Simulation summary

wurtzite GaN (P63mc), Li on Ga's site next to Mg on Ga's site, net spin 2 μB at charge -1 and 1 μB at charge -2; DD-r²SCAN (remark: the pair isn't bound at some charges); (-1/-2) level relative to the valence band maximum: 1.28 eV; (-1/-2) level's depth below the conduction band minimum: 2.41 eV
cubic ZnS (F-43m) containing 1.6×10²¹ cm⁻³ substitutional Cl on S sites (6.25% site fraction), periodic array of neutral dopants, at the undoped r2SCAN lattice, no spin-orbit coupling; LAK on r²SCAN geometries (remark: not checked against measurements; the sampled k-points may miss some valleys); Fermi level referenced to the CBM in the charged, jellium-compensated undoped cell with as many conduction electrons: 1.075 eV